Computed values

the reaction chd* → cyclo[CH2CHCHCHCHCH]* + H* on Ru(0001) precovered with 5.9 Cl per nm², 1.02 nm² cell, chd: 1,3-cyclohexadiene | RPBE//rev-vdW-DF2 (remark: any barrier to entering the layer is left out) | apparent activation barrier, referenced to the gas-phase reactant: 1.29 eV